First-principles data

| formula | space group | system | method | Al-As bond length (most elongated bond of this type) under a tensile strain of 12.5% [angstrom] | Al-As bond length (most elongated bond of this type) under a tensile strain of 15% [angstrom] | Al-As bond length (most elongated bond of this type) under a tensile strain of 17.5% [angstrom] | Al-As bond length (most elongated bond of this type) under a tensile strain of 20% [angstrom] | Al-As bond length (most elongated bond of this type) under a tensile strain of 22.5% [angstrom] | Al-As bond length (most elongated bond of this type) under a tensile strain of 25% [angstrom] |
|---|---|---|---|---|---|---|---|---|---|
| AlAs | F-43m | tensile axis [100], superimposed isotropic tension held at 2 GPa, remaining stresses relaxed, with the hydrostatically expanded crystal as the stress and strain reference | r²SCAN | 2.543 | 2.560 | 2.580 | 2.600 | 2.622 | 2.645 |